The N_i–H_i center in 2H-aluminum nitride (charge -1, spin 1/2, about Cs symmetry, nucleus: Al with 4 N at 1.76 to 1.92 Å, 1.76 Å from the atom with the most spin) was studied in r2SCAN on HSE06 geometries (remark: this charge is never the stable one; the sign means little, as η is near 1), where its ²⁷Al quadrupolar coupling constant equals 9.27 MHz.

The V_Al–N_O center in α-alumina (charge -3, spin 1/2, about C1 symmetry, nucleus: Al with 5 O at 1.85 to 2.00 Å and 1 N at 1.89 Å, 1.89 Å from the atom with the most spin) was studied in DD-PBE0 on HSE06 geometries, where its ²⁷Al quadrupolar coupling constant equals -6.12 MHz and its local spin population from Voronoi analysis equals -0.001 electrons.